First-principles data

According to r2SCAN+D3(BJ)-ATM, Ga_Al (site 2 of 3) in InAl3P3As (space group #1) (1 in 12) (remark: doubtful: it includes the strain energy of another functional's geometry) has a substitution energy of 0.4 eV.
According to GAM, Mg_Ti (next to 4 Al and 8 Co) in Ti2NbCo6Al3 (space group #25) (1 in 8) (remark: doubtful: it includes the strain energy of another functional's geometry) has a substitution energy of 0.9 eV.
According to PET-MAD-S 1.6 (machine-learned potential), In_Zn in Ag4Zn (space group #12) (1 in 7) has a substitution energy of 0.1 eV.
At the r²SCAN level, Sn_As in VPd5As (space group #123) (1 in 4) shows a substitution energy of 0.3 eV.